Calculated properties

When Ag2NiAl3 [P4/mmm] (on the lattice of Rh2NiAl3) is calculated with HSE06, the density of states within about 0.2 eV of the Fermi level is 0.136 states/eV per atom.
When tetragonal InNb2Hf2 [I4/mmm, tetragonal] is calculated with optB86b-vdW, the formation energy is -0.1 eV per atom.